First-principles data

AlN, Si_Al–Be_Al, lowest formation energy configuration for each q by DD-r²SCAN (remark: not checked against measurements) -> relaxation volume ΔV_rel of the 0 charge state -7.5 Å³, slope of the defect formation energy versus biaxial strain in the (001) plane (tensile positive) for charge state 0 158 meV/%, minimum ∂E_form/∂ε over orientations, uniaxial tension along [100] with lateral relaxation, charge state 0 51 meV/%, dE_f/dε for uniaxial stress ∥ [100] (ε > 0 in tension, q = 0, max. over orientations) 65 meV/%
amorphous indium gallium zinc oxide with an atomic ratio of In:Ga:Zn = 3:1:1, O atom (bonded to 2 In, 1 Ga and 1 Zn; 2.84 Å from the defect) at interstitial H (charge -1; as H on metal; nearest metals Zn at 1.6 Å, In at 2.0 Å, In at 2.7 Å, Ga at 3.1 Å and In at 3.4 Å) by HSE06 on r²SCAN geometries (remark: such values missed their lab check; a learned potential made the glass; usually not the lowest form at this charge) -> ¹⁷O NMR quadrupolar coupling parameter C_Q -3.56 MHz
ordered Mg₀.₅Zn₀.₅Se (P4̄m2), Ta_Zn, atomically ordered alloy by DD-RSH-CAM (remark: spin-orbit coupling matters here, and is left out; less sure for a partly filled d or f shell; a charge may not be stable) -> acceptor ionization energy (0/-1) 3.67 eV, (0/-1) level's depth below the conduction band minimum 0.08 eV
Zn3 cluster adsorbed on the bare (100) surface of distorted cubic TaN, most stable configuration found, no reaction with the surface by PBEsol (remark: the same calculation in r2SCAN+rVV10 missed its lab check; a soft, vacancy-free slab, unlike the real crystal) -> Eb/n relative to isolated adatoms (positive = attractive) 0.32 eV, binding energy of one atom to the rest of the adsorbed cluster, relative to an isolated adatom (positive if bound) 0.49 eV, formation energy per metal atom (reference: bulk metal) 0.57 eV, per-atom atomisation energy of the adsorbed cluster into gas-phase atoms, leaving the clean slab 1.01 eV